Calculated properties

Task: estimate the r2SCAN result for orthorhombic CaAgAl [Imma].
Answer: electrons per atom (filled shells, Ag 4d) 9.8, band centre from the Fermi level (filled shells, Ag 4d) -5.34 eV, electrons per atom (filled shells, Al 3p) 2.9 and band centre from the Fermi level (filled shells, Al 3p) -2.48 eV

Task: estimate the r2SCAN result for hexagonal Y$_3$NiAl$_3$Si$_2$ [P$\bar{6}$2m].
Answer: wavelength (dip in reflectance) 580 nm and reflectance (dip in reflectance) 48 %

Task: estimate the r2SCAN result for orthorhombic Au$_4$InSn$_5$ [Immm].
Answer: volume 25.6 Å³/atom

Task: estimate the r2SCAN shifted to the HSE06 gap result for 51R-silicon carbide.
Answer: refractive index at long wavelengths 2.50, electronic permittivity 6.25, refractive index at 589 nm 2.57, birefringence at long wavelengths 0.041, birefringence at 589 nm 0.049 and Abbe number 31
When SiC (6H, P63mc) is measured, the refractive index is 2.6 (visible range). When SiC (moissanite, P63mc) is measured, the size of the birefringence is 0.043 (synthetic). When SiC (α) is measured, the electronic permittivity is 6.7 (from n squared).